First-principles data

Calculations on the (0001) hexagonal In surface (P6_3/mmc, #194) (5.5 Å thick) with r2SCAN+rVV10 yield a mean density of states in a window of roughly ±0.2 eV centred on EF of 0.627 states/eV per atom.

Calculations on TiVNb2O8 (C222) with PBEsol yield an atomic volume of 12 A^3/atom.